Computed values

formula	symmetry	system	theory	remark	result
IrRh	R-3m, rhombohedral	neutral Ir vacancy (V_Ir), 32-site supercell	DFT-r2SCAN	-	mean outward displacement of first-shell atoms from the defect site -0.011 Å; largest displacement of a host atom 0.021 Å
Nb4CrN5	I4/m, tetragonal	(1 1 0) surface, 9.7-Å-thick slab	DFT-HSE06	-	magnetization M 0.32 μB/atom
MgCd2Hg4Te7	P1, triclinic	In substituting for Hg (In_Hg) (site 2 of 4), on 1 of 8 sublattice sites	DFT-HSE06	-	calculated width of the largest electronic gap close to EF 0.640 eV; calculated gap between the highest occupied and lowest unoccupied levels 0.000 eV
Ge2OF4	Cc, monoclinic	neutral interstitial H (H_i), 28-site supercell	DFT-HSE06	-	calculated gap between the highest occupied and lowest unoccupied levels 2.300 eV; total magnetization of the cell 1 μ_B
YScPd2	Immm, orthorhombic	-	HSE12s	-	DOS within ~0.4 eV of EF 0.530 states/eV per atom
HfNiP	Pnma, orthorhombic	vanadium substituting for Hf, on 1 of 8 sublattice sites	DFT-r2SCAN	-	unit cell dimension a 6.229 Å; unit-cell parameter b 3.661 Å; cell length c 7.073 Å; mean dopant-site bond length (CN = 11) 2.717 Å; ΔV_atom/V_atom -1.847 %
V3Fe	P4/mmm, tetragonal	-	DFT-PBEsol	doubtful: the average over energy may be far from the value at the Fermi level itself, and can even change the other way	DOS within ~0.4 eV of EF 0.830 states/eV per atom
Pb4SeTe3	Pm, monoclinic	Sn substituting for Pb (Sn_Pb) (site 3 of 4), on 1 of 16 sublattice sites	DFT-PBEsol	-	substitution energy E_sub 0.22 eV
Nb5Te4	I4/m, tetragonal	Se substituting for Te (Se_Te), on 1 of 12 sublattice sites	DFT-HSE06	-	substitution energy E_sub -0.59 eV
PbTi3O7	P21/m, monoclinic	Li substituting for Pb (Li_Pb), on 1 of 4 sublattice sites	DFT-r2SCAN	doubtful	total magnetization of the cell 1 μ_B
Pd4NiCuSn2	Pmmm	neutral Pd-on-Sn antisite, 32-atom cell	DFT-r2SCAN	-	mean outward displacement of first-shell atoms from the defect site -0.007 Å; largest displacement of a host atom 0.058 Å
La5Pt2	C2/c, monoclinic	(0 0 1) surface, 10.8-Å-thick slab	DFT-r2SCAN	-	calculated bandgap 0.00 eV
Ga2Sn2Bi	I4/mmm	-	DFT-r2SCAN	-	unit cell dimension a 3.921 Å; cell length c 16.33 Å
Zr2Ni2InSb	I-42d	-	r2SCAN+rVV10	doubtful	hole eff. mass (directional harmonic avg.) 0.757 m0
Ba2ZrMnO6	Fm-3m	-	DFT-PBEsol	not the ground state	modulus of rigidity (Hill average) 107.8 GPa; Hill-averaged Young's modulus 268.1 GPa; elastic stiffness coefficient c11 324.2 GPa; elastic stiffness coefficient c12 98.94 GPa; elastic stiffness coefficient c44 104.8 GPa; maximum zone-centre vibrational frequency of the computational cell 749.5 cm^-1
Nb5Sn	C2/m	-	DFT-HSE06	-	DOS within ~0.4 eV of EF 0.634 states/eV per atom